Computed values

r2SCAN meta-GGA run on Rh₃GaLi₄O₈ [R3̄m] finished: electrons per atom (filled shells, Ga 4s) = 0.6, band centre from the valence band top (filled shells, Ga 4s) = -6.52 eV, electrons per atom (filled shells, Ga 4p) = 0.7, band centre from the valence band top (filled shells, Ga 4p) = -5.72 eV, electrons per atom (filled shells, Rh 4d) = 7.4, band centre from the valence band top (filled shells, Rh 4d) = -2.41 eV
r2SCAN meta-GGA run on InYSr [Pnma] finished: bulk over shear modulus = 1.79, longitudinal sound speed = 3.64 km/s, transverse sound speed = 2.06 km/s, mean sound speed = 2.29 km/s, Debye temperature = 210 K, minimum lattice thermal conductivity = 0.41 W/(m K)
r2SCAN meta-GGA run on Yb₂Si₅N₈ [Cc] finished: volume = 12.0 Å³ per atom
r2SCAN + spin-orbit coupling run on chalcopyrite CaGeN₂ finished: valence spin splitting = 0.00 meV, conduction spin splitting = 0.00 meV
r2SCAN meta-GGA run on NiCoTh₂Si₄ [Amm2] finished: permittivity at 633 nm (ε1) = 1.9, permittivity at 633 nm (ε2) = 20
r2SCAN+rVV10 run on NaPbCu2Cl6 [P1] finished: formation energy = -1.20 eV per atom
r2SCAN+rVV10 run on C₇H₁₆N₂O₉ [P2₁2₁2] finished: electrons per atom (filled shells, N 2p) = 4.0, band centre from the valence band top (filled shells, N 2p) = -6.86 eV
r2SCAN+U run on Ra2Ce2O5 [Pbam] finished: electrons per atom (filled shells, Ce 5d) = 1.4, band centre from the valence band top (filled shells, Ce 5d) = -4.37 eV, electrons per atom (filled shells, Ce 4f) = 1.1, band centre from the valence band top (filled shells, Ce 4f) = -0.78 eV, electrons per atom (filled shells, O 2p) = 4.9, band centre from the valence band top (filled shells, O 2p) = -3.87 eV
r2SCAN+rVV10 run on LiGeBr₃ [R3c] finished: field gradient Vzz (Li) = 0.023 ×10²¹ V/m², field gradient's asymmetry (Li) = 0.00, quadrupole coupling size (Li) = 0.022 MHz, highest NQR line (Li) = 0.011 MHz, field gradient Vzz (Ge) = -4.52 ×10²¹ V/m², field gradient's asymmetry (Ge) = 0.00
r2SCAN meta-GGA run on Sc2CrB6 [Pbam] finished: calculated band gap = 0.00 eV
r2SCAN+rVV10 run on C10H9NO3 [P-1] finished: distance to the next valence band = 0.02 eV
r2SCAN meta-GGA run on Ga₄ZnNi [I4/mcm] finished: colour CIELAB (L*) = 85, colour CIELAB (a*) = 0.00, colour CIELAB (b*) = -2, colour CIELAB (C*) = 2